* Hf5Ga2B8 (P-6m2): DFT-r2SCAN shear modulus 112 GPa, tensile modulus 282 GPa
* Hf4AsN4Te (Pmmm): DFT-r2SCAN shear modulus 51 GPa, tensile modulus 135 GPa
* KNiMnSbO6 (P6322): r2SCAN+U shear modulus 32 GPa, tensile modulus 82 GPa
* Er3O4I (P4/mmm): DFT-r2SCAN shear modulus 28 GPa, tensile modulus 74 GPa
* Gd2WO6 (P212121): DFT-r2SCAN shear modulus 61 GPa, tensile modulus 161 GPa
* Tl2Zn3Se4 (P-4m2): r2SCAN+rVV10 shear modulus 14 GPa, tensile modulus 36 GPa
* Sc3IrV4O16 (C2/m): r2SCAN+U shear modulus 49 GPa, tensile modulus 125 GPa
* Ti3Se2S2 (C2/m): DFT-r2SCAN shear modulus 47 GPa, tensile modulus 115 GPa
* CuMgWMoO8 (P-1): DFT-r2SCAN shear modulus 59 GPa, tensile modulus 154 GPa
* Rb2O2 (Immm): DFT-r2SCAN shear modulus 11 GPa, tensile modulus 29 GPa
* KLi9Ba17Sc9Si18 (Pmm2): r2SCAN+rVV10 shear modulus 20 GPa, tensile modulus 52 GPa
* Y6ThSe8 (Fm-3m): DFT-r2SCAN shear modulus 40 GPa, tensile modulus 101 GPa
* indium oxychloride (R3m): r2SCAN+rVV10 shear modulus 25 GPa, tensile modulus 66 GPa
* K3O (P63/mcm): r2SCAN+rVV10 shear modulus 2 GPa, tensile modulus 5 GPa
* NaBa2La2Zn12 (I4/mmm): r2SCAN+rVV10 shear modulus 17 GPa, tensile modulus 43 GPa
* Y2Zr3N4 (R-3m): DFT-r2SCAN shear modulus 58 GPa, tensile modulus 156 GPa